Computed values

Q: What does DFT (r2SCAN) give for a (112̄0)-oriented Ag2 Al1 Cu1 Sc4 surface (space group R3̄m) (film 11.8 angstroms in thickness)?
A: The near-Fermi-level density of states (DOS, window half-width ≈ 0.2 eV) is 0.856 states/eV per atom.

Task: estimate the hybrid DFT (HSE06) result for a (010)-oriented Mn1 P2 Rb2 S6 surface (space group P2₁/c) (film 18.3 angstroms in thickness).
Answer: maximum local spin moment 4.595 Bohr magnetons

Task: estimate the DFT-PBEsol result for Mg2 Sn2 Sr1 (space group P4/nmm).
Answer: bulk modulus K 42 GPa

Task: estimate the hybrid DFT (HSE06) result for a nickel atom occupying a vanadium lattice site (Ni_V) (site 2 of 2) in Au1 C2 S1 V4 (space group P6̄m2) (substituted fraction x = 1/16).
Answer: near-Fermi-level density of states (DOS, window half-width ≈ 0.4 eV) 0.418 states/eV per atom

Q: What does MACE-MPA-0 (machine-learned potential) give for Co2Al3 (space group R-3m)?
A: The bulk modulus K is 129 GPa.

Q: What does DFT (LDA) give for a rhodium atom occupying a germanium lattice site (Rh_Ge) in LiNbO3-type zinc metagermanate (space group R3c) (with 25% rhodium)?
A: The total spin moment m_s of the cell is 1 Bohr magnetons and the maximum local spin moment is 0.525 Bohr magnetons.

Task: estimate the DFT-PBEsol result for Cd1 Na1 O2 Rb1 (space group C2/c).
Answer: conduction-band effective mass 0.30 m₀

Q: What does DFT-PBEsol give for a neutral magnesium vacancy (V_Mg) (9-fold site) in La3 Mg4 Sc1 (space group P4/mmm) (32 atoms per supercell, pure elements as reference)?
A: The E_f is 1.47 eV.